* monoclinic HfO2 in No. 14, silicon-copper pair (Si_{Hf}–Cu_{i}), charge 0, spin 1/2, about C1 symmetry, nucleus: O with 3 Hf at 2.04 to 2.21 Å and 1 Cu at 2.22 Å, 2.22 Å from the atom with the most spin: HSE06 hybrid DFT p-projected spin magnetization within the atom's PAW sphere 0.019 electrons
* w-AlN, ruthenium atom occupying an aluminum lattice site, charge -1, spin 1, about C3v symmetry, nucleus: N with 3 Al at 1.86 Å and 1 Ru at 2.13 Å, 2.13 Å from the atom with the most spin: HSE06 hybrid DFT (remark: the ground state is unsure) p-projected spin magnetization within the atom's PAW sphere -0.008 electrons
* Hf1 O4 Zr1 in No. 7, silver atom occupying a hafnium lattice site, polar orthorhombic phase, Hf and Zr in alternate (001) planes, charge +1, spin 1, about C1 symmetry, nucleus: O with 1 Ag at 2.06 Å, 1 Hf at 2.20 Å and 2 Zr at 2.20 to 2.34 Å, 2.52 Å from the atom with the most spin: HSE06 hybrid DFT (remark: a lower, rearranged state exists) p-projected spin magnetization within the atom's PAW sphere 0.077 electrons
* theta-Al2O3 in No. 12, magnesium-magnesium pair (Mg_{Al}–Mg_{Al}), charge +1, spin 3/2, on the Al site with 4 O at a mean 1.77 Å and the Al site with 6 O at a mean 1.93 Å, about C1 symmetry, nucleus: O with 3 Al at 1.78 to 1.96 Å, 4.84 Å from the atom with the most spin: HSE06 hybrid DFT p-projected spin magnetization within the atom's PAW sphere 0.208 electrons
* monoclinic ZrO2 in No. 14, germanium-germanium pair (Ge_{Zr}–Ge_{Zr}), charge -1, spin 1/2, about C1 symmetry, nucleus: O with 1 Ge at 1.87 Å and 2 Zr at 2.09 to 2.11 Å, 1.87 Å from the atom with the most spin: HSE06 hybrid DFT (remark: this charge is never the stable one) p-projected spin magnetization within the atom's PAW sphere 0.046 electrons
* beta-Ga2O3 in C2/m, Re on Ga's site, charge +3, spin 1/2, on the Ga site with 6 O at a mean 2.00 Å, about Cs symmetry, nucleus: O with 1 Re at 1.89 Å and 2 Ga at 1.96 Å, 1.89 Å from the atom with the most spin: HSE06 hybrid DFT p-projected spin magnetization within the atom's PAW sphere -0.019 electrons